[HSE06 on r2SCAN geometries] an extra Rh atom in fluorosilicate glass (SiOF) with 7% F, charge -1, Fermi level at mid-gap, mean over cells' lowest sites (remark: not checked against measurements; the glass is a bond-switching model): solution energy (against a free Rh atom) = 1.28 eV
[binary-encounter-Bethe (BEB) theory on Hartree-Fock orbitals with an ωB97M-V threshold] gaseous WHCl3, name: trichlorohydridotungsten (remark: not checked against measurements; Hartree-Fock's electronic state may differ from DFT's): total electron-impact ionization cross section at 70 eV = 13.9 Å², total electron-impact ionization cross section at 100 eV = 13.4 Å², total electron-impact ionization cross section at 200 eV = 10.5 Å², total electron-impact ionization cross section at 500 eV = 6.09 Å², total electron-impact ionization cross section at 1000 eV = 3.67 Å²
[CCSD(T)//ωB97X-D3(BJ)] vapor-phase elimination of atomic Cl from TaCl₂I to give TaClI (remark: not checked against measurements; a ground state's spin is unsure): bond dissociation energy at 0 K = 4.73 eV
[CCSD(T)//PBE0-D3(BJ)] the gas-phase reaction SnMe3(OEt) → SnHMe3 + MeCHO (remark: not checked against measurements): activation enthalpy at 298 K (one step) = 207.4 kJ/mol
[HSE06 on r2SCAN geometries] InN (P6₃mc), mixed-type threading dislocation with Burgers vector a+c, b = 1/3⟨11-23⟩, line direction [0001], slip plane (11̄00), lowest-energy core found, dislocation dipole with 19 Å core separation (remark: this method missed its lab check; the cell has little or no gap, so it may not be converged): highest filled level above the bulk valence band (over both cores, with a bulk gap of 0.68 eV) = 0.34 eV, lowest empty level above the bulk valence band (over both cores, with a bulk gap of 0.68 eV) = 0.53 eV
[r2SCAN ΔSCF on r2SCAN+rVV10 geometries] uncovered (110) face of tungsten, C atom (bonded to 3 H and N; one of 6 alike) of intact adsorbed HfCp(NMe2)3, adsorbed at an areal density of 0.88/nm² (remark: not checked against measurements): core-level C 1s binding-energy shift (relative to C bonded to 3 H and N in gaseous HfCp(NMe2)3, after adding the adsorbate-free surface's work function) = -0.27 eV, initial-state part of the C 1s shift (relative to C bonded to 3 H and N in gaseous HfCp(NMe2)3, after adding the adsorbate-free surface's work function) = 2.26 eV, final-state (screening) part of the C 1s shift (relative to C bonded to 3 H and N in gaseous HfCp(NMe2)3, after adding the adsorbate-free surface's work function) = -2.53 eV
[DFT (r2SCAN)] hexagonal La2O3 (P-3m1), Zn on La's site, net spin 1 μB at charge -2 and 0 μB at charge -3 (remark: one charge is never the lowest (negative U); the carrier changes its orbital on the way; from an extrapolated curve; such barriers missed their lab check, and real ones can be far lower): classical capture barrier from the configuration-coordinate curves (electron capture at charge -2) = 0.09 eV
[r2SCAN ΔSCF on r2SCAN+rVV10 geometries] NiAl(110) (clean surface), Si atom (in Cl5Si2; bonded to 2 Cl and Si, and to Ni of the surface) of reacted Si2Cl6 (split into Cl5Si2 (on Ni) and Cl (on Al and Ni)), adsorbed at an areal density of 1.08/nm² (remark: not checked against measurements; other products may be lower): core-level Si 2p3/2 binding-energy shift (relative to Si bonded to 3 Cl and Si in gaseous Si2Cl6, after adding the adsorbate-free surface's work function) = -3.37 eV, initial-state part of the Si 2p3/2 shift (relative to Si bonded to 3 Cl and Si in gaseous Si2Cl6, after adding the adsorbate-free surface's work function) = -0.85 eV, final-state (screening) part of the Si 2p3/2 shift (relative to Si bonded to 3 Cl and Si in gaseous Si2Cl6, after adding the adsorbate-free surface's work function) = -2.52 eV
[DFT (PBEsol)] cluster of 2 Ta atoms on adsorbate-free Si(100) in the p(2×2) buckled-dimer reconstruction, lowest-energy structure found, unreacted with the surface (remark: the same calculation in r2SCAN+rVV10 missed its lab check; may include a change of the surface itself; rests on an intact structure that is metastable against reacting with the surface): binding energy per atom against isolated adatoms (positive if bound) = -0.36 eV, energy to detach one atom as an isolated adatom = -0.72 eV, energy per atom relative to the bulk metal = 1.72 eV, binding energy per atom against free atoms (positive if bound) = 7.21 eV
[HISS] peroxide O-O bond arising from self-trapping of holes (net charge +2) in amorphous In-Ga-Zn-O with [In]:[Ga]:[Zn] = 3:1:1, on atoms within a few Å of an O site at the VBM, initially bonded to Zn (1.88 Å), Zn (1.97 Å) and In (2.09 Å) (remark: a learned potential made the glass; not checked against measurements, and a related check on crystals missed; one site in one model): transition level below conduction band (+2/0) = 2.16 eV, transition level above valence band (+2/0) = 1.06 eV
[DD-RSH-CAM] ordered Sc₀.₁₂₅Al₀.₈₇₅N (Cm), Sc-site Ni, chemically ordered alloy (remark: less sure for a partly filled d or f shell; this method missed its lab check): transition level above valence band (+1/0) = 0.69 eV, transition level below conduction band (+1/0) = 5.33 eV, transition level above valence band (0/-1) = 2.56 eV, transition level below conduction band (0/-1) = 3.45 eV
[ωB97M-V//ωB97X-D3(BJ)] gas-phase dissociation AsH2(OMe)⁺ → AsH(OMe)⁺ + H (remark: not checked against measurements): dissociation energy at 0 K = 1.69 eV